Computed values

Crystal & Symmetry & Case & Functional & Remark & Result \\
\hline
Mg2NiPt9 & P4/mmm & - & HSE06 hybrid DFT & - & computed band gap 0.00 eV \\
CoSi2Ti2V & R3m & - & GGA-PBEsol & - & density of states N(E) averaged over approximately E_F ± 0.2 eV 0.603 states/eV per atom; near-E_F spin polarization -3.95 %; G_Hill 75.19 GPa; polycrystalline Young's modulus (Hill) 194.6 GPa; elastic tensor component C11 283.7 GPa; elastic tensor component C12 132.7 GPa \\
Ga4IrRh & P4/mmm & - & PET-OMAD-S (machine-learned potential) & - & G_Hill 25.03 GPa; polycrystalline Young's modulus (Hill) 70.40 GPa; elastic tensor component C11 163.8 GPa; elastic tensor component C12 101.7 GPa; elastic tensor component C13 109.0 GPa; elastic tensor component C33 159.6 GPa \\
Ba6Mo2N6O & R-3 & - & r2SCAN meta-GGA & - & bulk modulus B 54 GPa \\
PtSeTe & Pmn21 & - & r2SCAN meta-GGA & - & theoretical density 9.486 g/cc; average nearest-neighbor distance ⟨d_NN⟩ 2.618 Å; lattice parameter a 4.017 Å; b-axis lattice constant 5.587 Å; cell length c 6.267 Å; mean bond length between the Pt site and its 6 nearest neighbours 2.640 Å \\
BiSbSc2 & P63/mmc & - & HSE06 hybrid DFT & doubtful: it includes the strain energy of another functional's geometry & total energy with respect to the P3m1 configuration with 25% unlike-atom pairs -5.055 meV atom⁻¹ \\
Co2FeNi9 & P4/mmm & under 2 GPa & GGA-PBEsol & - & magnetization M 0.95 Bohr magnetons per atom \\
RbRuS2 & C2/c & - & PET-OMat-S (machine-learned potential) & without LO-TO splitting & top zone-centre optical mode 417 cm⁻¹ \\